DFT results

## (51-1)-oriented Al2CdAg8 surface (C2/m, #12), slab: large
BEEF-vdW, on RPBE's structures results
H2O adsorption energy (BEEF-vdW): -0.22 eV
NH3 adsorption energy (BEEF-vdW): -0.52 eV
BEEF-vdW adsorption energy difference (H2O minus NH3): 0.302 eV